Simulation summary

Within transition-state theory on ωB97M-V//r2SCAN+rVV10, the reaction [C2H3O2]* + Ru(EtCp)(dmpd) → dmpd* + [C2H3O2]Ru(EtCp) (Ru(EtCp)(dmpd) = (2,4-dimethylpentadienyl)(ethylcyclopentadienyl)ruthenium) at a full inhibitor layer of acetic acid (bound by AcOH + OH* → C2H3O2* + H2O; 3.4 per nm²), less one molecule per cell, on amorphous SiO2 with 4.1 OH/nm² (1.45 nm² surface unit cell, gas-phase pressure of 10 Pa) (remark: not checked against measurements; a higher saddle may lie on the way; from a constrained structure, not a true saddle; one patch of a glass that a learned potential made; the slab has a lower form; with estimated vibrations) is found to have a log10 of the site-normalised net rate (s⁻¹) at 150 °C, parallel reactions not considered of -42.8, a log10 of the site-normalised net rate (s⁻¹) at 250 °C, parallel reactions not considered of -34.9 and a log10 of the site-normalised net rate (s⁻¹) at 350 °C, parallel reactions not considered of -29.5. Within transition-state theory on HSE06-D3(BJ)//r2SCAN+rVV10, the reaction NH2* + MeSH → SMe* + NH3 (MeSH = methanethiol) on a-Si3N4 surface bearing 4.3 NH2 groups and 4.3 NH groups per nm² (1.16 nm² surface unit cell, gas-phase pressure of 10 Pa) (remark: r2SCAN+rVV10 missed its lab check on sticking probabilities; its edge-sharing tetrahedra may be unusually reactive; one patch of a glass that a learned potential made; the slab has a lower form) is found to have a log10 of the site-normalised net rate (s⁻¹) at 150 °C, parallel reactions not considered of -6.3, a log10 of the site-normalised net rate (s⁻¹) at 250 °C, parallel reactions not considered of -5.1, a log10 of the site-normalised net rate (s⁻¹) at 350 °C, parallel reactions not considered of -4.2 and a log10 of the site-normalised net rate (s⁻¹) at 450 °C, parallel reactions not considered of -3.6. Within transition-state theory on rev-vdW-DF2//r2SCAN+rVV10, the reaction [C4H11O3P]* + Ru(PhEt)(Et-chd) → [C4H11O3P]Ru(PhEt)* + Et-chd (Ru(PhEt)(Et-chd) = (1-ethyl-1,4-cyclohexadiene)(ethylbenzene)ruthenium) at a full inhibitor layer of butylphosphonic acid (bound by BuPO3H2 → PC4H10O3* + ½ H2; 5.7 per nm²) on bare Ru(0001) surface (1.57 nm² surface unit cell, gas-phase pressure of 10 Pa) (remark: not checked against measurements; crowded by its periodic images; from a constrained structure, not a true saddle; its electronic state is in doubt; the final products' energy is unknown; the reference layer relaxed to a lower form; with estimated vibrations) is found to have a log10 of the site-normalised net rate (s⁻¹) at 150 °C, parallel reactions not considered of -76.9, a log10 of the site-normalised net rate (s⁻¹) at 250 °C, parallel reactions not considered of -62.3 and a log10 of the site-normalised net rate (s⁻¹) at 350 °C, parallel reactions not considered of -52.3.